Calculated properties

monoclinic Na(C₂H₅O₂N)(NO₃) [Cc] was studied in DFT-r2SCAN, where its mean electron mass equals 5.10 electron masses.
orthorhombic TaNd₃O₇ [Cmcm] was studied in DFT-HSE06 (remark: 4f levels left out), where its calculated band gap equals 5.1 eV.
Within r2SCAN+rVV10, tetragonal CdLiPSe₄ [I-4] is found to have an energy above hull of 49 meV/atom, a cohesive energy of 3.04 eV/atom and a density of 4.19 g/cm³.
Within r2SCAN shifted to the HSE06 gap + SOC, monoclinic LaPb₂TlS₄ [P2/m] is found to have a refractive index at 589 nm (at 51° from c) of 3.70, a refractive index at 589 nm (along b) of 3.71 and a refractive index at 589 nm (at 32° from a) of 3.82.
trigonal AuAgPtBa₆ [P-31c] was studied in DFT-r2SCAN, where its mean Bader basin volume (Ba) equals 45.3 Å³, its mean Bader basin volume (Pt) equals 48.4 Å³, its mean Bader basin volume (Ag) equals 59.3 Å³ and its mean Bader basin volume (Au) equals 51.6 Å³.
cubic LuLiK₂Cl₆ [Fm-3m] was studied in r2SCAN+rVV10 shifted to the HSE06 gap, where its onset of direct absorption at 10 per μm equals 6.84 eV, its direct absorption at 589 nm equals 0.00 per μm and its efficiency of an ideal solar cell 0.5 μm thick by direct absorption equals 0.0 %.
trigonal GaTlTeO₆ [P-31c] was studied in DFT-r2SCAN, where its field gradient Vzz (Tl) equals -3.01 ×10²¹ V/m², its field gradient's asymmetry (Tl) equals 0.00, its field gradient Vzz (Ga) equals 2.23 ×10²¹ V/m², its field gradient's asymmetry (Ga) equals 0.00, its quadrupole coupling size (Ga) equals 9.23 MHz and its highest NQR line (Ga) equals 4.62 MHz.
Within DFT-r2SCAN, RbNpO2(CO3) [Pmn21] is found to have a nearest neighbours (C–O) of 1.28 Å, a nearest neighbours (Np–O) of 1.83 Å and a nearest neighbours (Rb–O) of 2.82 Å.
rhombohedral Ga₂Mg₃S₆ [R3] was studied in DFT-r2SCAN, where its electrons per atom (filled shells, Ga 4s) equals 0.9, its band centre from the valence band top (filled shells, Ga 4s) equals -7.67 eV, its electrons per atom (filled shells, Ga 4p) equals 1.7, its electrons per atom (filled shells, S 3p) equals 5.0 and its band centre from the valence band top (filled shells, S 3p) equals -2.14 eV.
tetragonal Al₄GaAu₃Ca₂ [P-4m2] was studied in DFT-r2SCAN, where its bulk modulus equals 84 GPa.
Within DFT-r2SCAN, orthorhombic Al₄Ag₃ [Imm2] is found to have a width of hyperbolic range of 0.00 eV and a mean interband ε2 from 800 to 2500 nm of 59.
Within DFT-r2SCAN, monoclinic SnIn₃Sr₂ [Cm] is found to have an interband ε2 (0.5 eV) of 34, an interband ε2 (0.75 eV) of 34, an interband ε2 (1 eV) of 30, an interband ε2 (1.25 eV) of 29, an interband ε2 (1.5 eV) of 26 and an interband ε2 (2 eV) of 28.